Simulation summary

| Compound | Symmetry | Case | measured | Functional | Theoretical band gap [eV] |
|---|---|---|---|---|---|
| In3GaAs2Bi2 | R3m | on the lattice of In3GaAs2Sb2 | - | LDA | 0.00 |
| rutile-type ZrO2 | P42/mnm | +1.2% biaxial strain in the (001) plane | ZrO2 (phase not stated): band gap 5.8 eV (gate oxide) | PBEsol | 3.52 |
| LaYGa2O6 | R32 | - | - | PBE | 3.92 |
| PbBiSbTe4 | I-4m2 | at 3 GPa | - | PBEsol | 0.00 |
| SiGe | P-6m2 | -0.5% biaxial strain in the (10-10) plane | Si0.5Ge0.5 (alloy, amorphous): optical gap 1.43 eV (film, hydrogenated a-Si,Ge:H, about 50 at.% Ge, magnetron sputtered, Tauc plot) | HSE06 | 0.93 |
| ZrSi3O8 | P2/m | - | - | PBE | 1.33 |
| SrHf3O6 | P4/mmm | - | - | PBEsol+U | 0.00 |
| Ti8N5 | P-4m2 | +1.5% biaxial strain in the (100) plane | - | r2SCAN | 0.00 |
| Sc3AlN4 | R-3m | -0.75% biaxial strain in the (10-10) plane | - | optB86b-vdW | 0.17 |
| In2TeSe | Cm | - | - | r2SCANh | 1.13 |
| Li2HOI | Pnma | +5.4% shear strain between [100] and [010] | - | PBE | 4.32 |
| Cu2MnSn | Cmcm | -2.25% biaxial strain in the (100) plane, other dimensions held | - | SCAN | 0.00 |
| SiO2 | C222_1 | +1% uniaxial strain along [001] | unstrained SiO2 (phase not stated): band gap 9.0 eV (indirect) | GW (G₀W₀@PBE) | 8.76 |
| Rb2KTaO8 | I-42m | - | - | LDA | 3.07 |
| Ta5N6 | P63/mcm | -2% biaxial strain in the (0001) plane | - | PBEsol | 0.00 |
| 1T-PtS2 | - | on the lattice of PtSe2 | unstrained PtS2 (P-3m1): band gap 0.95 eV | r2SCAN | 0.30 |